Computed values

Pb2NCl (space group R-3m) (at 2 GPa) was studied in DFT (PBE), where its volume equals 22.4 Å³/atom. HgZnSTe (space group P3m1) (+0.75% biaxial strain in the (0001) plane) was studied in DFT (PBEsol), where its volume equals 26.9 Å³/atom. Ca4BiAs (space group I4mm, No. 107) was studied in r2SCAN meta-GGA, where its volume equals 30.3 Å³/atom. Within DFT (PBEsol), ordered Zr0.5Ti0.5Si2 (space group C2/m, No. 12) (+0.5% biaxial strain in the (010) plane) is found to have a volume of 15.2 Å³/atom.